First-principles data

According to transition-state theory on ωB97M-V//PBE0-D3(BJ) with Lindemann falloff, the gas-phase reaction SiI3OCH(CH2N(CH3)2)(CH3) → CH3N(CH3)CH2CHCH2 + SiI3OH (remark: this method missed its lab check on main-group rates) has a lg(k/s⁻¹) at 300 °C in 100 Pa of N2 of -6.1.

According to r2SCAN, Y vacancy in Al3Y (P63/mmc) (remark: not checked against measurements; a lower path may exist; an unusually large prefactor, for which the harmonic approximation is untested) has a ν* (Vineyard), ⊥ c of 3500 THz.

According to TASK on r²SCAN geometries, 3C-SiC (F-43m) with Ga on 6.25% of the Si sites (3.0×10²¹ cm⁻³) (periodic array of neutral dopants, at the undoped r2SCAN lattice, no spin-orbit coupling) (remark: not checked against measurements) has a shift of the lowest VBM sublevel (doped − undoped) of -0.796 eV, a weight of the lowest split VBM level in the spectral function of 10 %, a change in energy with doping of the next-to-lowest level arising from valence band edge splitting of 0.198 eV and a spectral weight of the second-lowest sublevel of the split valence band edge of 87 %.

At the DLPNO-CCSD(T)/CBS//B3LYP-D4 plus ωB97M-V/SMD solvation level, Si-C bond breaking in the Si(OH)2F-CH2SiH3 model cluster for SiC or SiCO (etch species: HF2⁻, solvent: water) (3 additional explicit water molecules, 1 M etchant, associative mechanism) (remark: this method missed its lab check; the change with temperature is unreliable) shows a lg(k/s⁻¹) per bond from Eyring theory at 80 °C and c(etchant) = 1 mol/L of -9.6.

At the r2SCAN level, an In atom (bonded to 5 O; 3.23 Å from the defect) at an O vacancy holding two H (charge +2; as one H on metal and a hydroxyl; the missing O was bonded to 2 In and 1 Zn; nearest metals Zn at 1.9 Å, In at 2.0 Å, In at 2.3 Å, In at 3.2 Å and In at 3.4 Å) in amorphous In-Zn mixed oxide with a molar In-to-Zn ratio of 1:1 (remark: such values missed their lab check, which had only other elements; a learned potential made the glass; the sign means little, as η is near 1) shows a ¹¹⁵In C_Q of 256 MHz and an EFG tensor asymmetry of 0.92.

According to RPBE//r²SCAN+rVV10, the reaction RuCp2 → Ru(C5H5)* + C5H5* (RuCp2 = bis(cyclopentadienyl)ruthenium) on bare TiN(100) (1.16 nm² cell) (remark: r2SCAN+rVV10 missed its lab check on barriers; a structure isn't fully relaxed) has an Ea from the adsorbed state of 2.57 eV and a ΔETS (vs. separated reactants) of 2.90 eV.

At the scalar-relativistic PBE0 level, an isolated pair of neutral H and Ru atoms (lowest electronic state found, relative to the separate atoms) (remark: not checked against measurements) shows a pair potential V(r) at r = 1.2 Å of -0.619 eV and a pair potential V(r) at r = 1.3 Å of -1.708 eV.

According to r²SCAN+rVV10, the reaction Cl* + H* → HCl(g) (recombinative desorption) at neighbouring atoms of two dimers in one row (Ge-Cl and Ge-H) on Si(001)-(2×1) with no spectator adsorbates around the reaction site (2.36 nm² surface cell) has a d(Cl–H) at the TS (bond formed) of 1.43 angstrom, a TS bond length of the Ge–H bond that is cleaved of 2.07 angstrom, a TS bond length of the Ge–Cl bond that is cleaved of 2.58 angstrom and a lower bound on the TS imaginary frequency of 74 cm^-1.